{"compound": "ordered Mg0.75Zn0.25S0.75Se0.25", "space_group": "Pmm2", "method": "PET-MAD-S 1.6 (machine-learned potential)", "volume [Å³ per atom]": 23}
{"compound": "B20 FeSi", "method": "PBE", "density [g/cm³]": 6.336, "mean distance to the nearest neighbour [Å]": 2.277, "lattice constant a [Å]": 4.448, "mean distance from the Fe site to its 13 nearest neighbours [Å]": 2.544, "measured": "density = 6.1 g/cm³ (300 K), a = 4.49 Å (B20, powder, mechanically alloyed, formed alongside B2 Fe(Al,Si))"}
{"compound": "ordered Sn0.5Ge0.5Se", "space_group": "R-3m", "system": "+1.2% uniaxial deformation along [11-20]", "method": "PET-OMat-S (machine-learned potential)", "remark": "without LO-TO splitting", "highest zone-center phonon [cm⁻¹]": 149}
{"compound": "Zn2NCl", "space_group": "R3m", "system": "ε_biax = +2% in the (0001) plane", "method": "PBE+D3(BJ)", "lattice constant a [Å]": 3.512, "lattice constant c [Å]": 19.07, "density [g/cm³]": 4.407, "mean distance to the nearest neighbour [Å]": 2.063, "shortest distance from Cl to its first shell of neighbours [Å]": 2.445, "longest distance from Cl to its first shell of neighbours [Å]": 2.445}
{"compound": "NiCoMn2", "space_group": "Pmmm", "system": "under 8 GPa", "method": "PBE", "lattice constant a [Å]": 2.468, "lattice constant b [Å]": 3.520, "lattice constant c [Å]": 4.939, "density [g/cm³]": 8.803, "mean distance to the nearest neighbour [Å]": 2.451, "shortest distance from Ni to its first shell of neighbours [Å]": 2.468}
{"compound": "Cu2AgMoTi", "space_group": "I4mm", "method": "MACE-MPA-0 (machine-learned potential)", "shear modulus (Hill average) [GPa]": 38.56, "Young's modulus (Hill average) [GPa]": 105.5, "elastic constant C11 [GPa]": 195.2, "elastic constant C12 [GPa]": 112.9, "elastic constant C13 [GPa]": 110.9, "elastic constant C33 [GPa]": 151.2}
{"compound": "SnHfMg4Si2N8", "space_group": "P1", "method": "HSE06@PBE", "computed smallest direct gap [eV]": 4.162}
{"compound": "W2Hf2N5", "space_group": "C2/m", "method": "PET-OMat-S (machine-learned potential)", "lowest optical phonon at the zone centre (negative if imaginary) [cm⁻¹]": 71.51}
{"compound": "Pd5CoFe6", "space_group": "P4/mmm", "method": "EAM (force field)", "elastic constant C44 [GPa]": 85.72}
{"compound": "SnHf3S8", "space_group": "P-3m1", "method": "rev-vdW-DF2", "electron effective mass [electron masses]": 0.58}
{"compound": "GaInS3", "space_group": "I4/mcm", "method": "MACE-MPA-0 (machine-learned potential)", "formation energy [eV per atom]": -0.1}
{"compound": "Sn3TiS8", "space_group": "P-3m1", "method": "PBE+D3(BJ)", "volume [Å³ per atom]": 21}
{"compound": "Al2Nb3Ti3C4", "space_group": "P-3m1", "method": "optB86b-vdW", "density of states within about 0.4 eV of the Fermi level [states/eV per atom]": 0.322}
{"compound": "Sn2FeMoLa2", "space_group": "P-4m2", "method": "PBE", "density [g/cm³]": 7.208, "mean distance to the nearest neighbour [Å]": 2.903, "lattice constant a [Å]": 4.575, "lattice constant c [Å]": 7.343, "mean distance from the Sn site to its 4 nearest neighbours [Å]": 2.751}
{"compound": "AlInCdO4", "space_group": "R3m", "system": "ε_biax = -0.75% in the (0001) plane", "method": "PBEsol", "hole mass (harmonic mean over directions) [m_e]": 2.416, "energy relative to the unstrained cell [meV/atom]": 1.019, "mean in-plane stress, positive in tension [GPa]": -1.774}
{"compound": "rutile NiF2", "system": "ε_biax = -1.6% in the (001) plane", "method": "MACE-MPA-0 (machine-learned potential)", "lowest optical phonon at the zone centre (negative if imaginary) [cm⁻¹]": -44.88}
{"compound": "InYN2", "space_group": "P-4m2", "method": "MACE-MPA-0+D3(BJ) (machine-learned potential)", "remark": "without LO-TO splitting", "highest zone-center phonon [cm⁻¹]": 561}
{"compound": "ordered VSe0.75Te1.25", "space_group": "P3m1", "method": "rev-vdW-DF2", "formation energy [eV per atom]": -0.4}
{"compound": "Pt2Fe5Ni", "space_group": "Cmmm", "method": "MACE-MPA-0 (machine-learned potential)", "remark": "without LO-TO splitting", "highest zone-center phonon [cm⁻¹]": 217}
{"compound": "MgNaP", "space_group": "P63mc", "system": "ε_biax = +2.25% in the (0001) plane", "method": "PBEsol", "computed band gap [eV]": 0.8}
{"compound": "ordered In0.5Ga0.25Al0.25P", "space_group": "Cm", "method": "HSE06@PBE", "computed smallest direct gap [eV]": 1.974}
{"compound": "Zr5C2N3", "space_group": "R-3m", "system": "ε_biax = -3% in the (0001) plane", "method": "r2SCAN", "lattice constant a [Å]": 3.184, "lattice constant c [Å]": 40.94, "density [g/cm³]": 7.238, "mean distance to the nearest neighbour [Å]": 2.275, "shortest distance from C to its first shell of neighbours [Å]": 2.274, "longest distance from C to its first shell of neighbours [Å]": 2.283}
{"compound": "Sn3HfO8", "space_group": "P-42m", "system": "under 4 GPa", "method": "HSE06@PBE", "computed band gap [eV]": 3.5}
{"compound": "In2RuLi", "space_group": "Fm-3m", "method": "MS2", "density of states within about 0.2 eV of the Fermi level [states/eV per atom]": 0.524, "mean Fermi velocity [10⁵ m/s]": 6.212}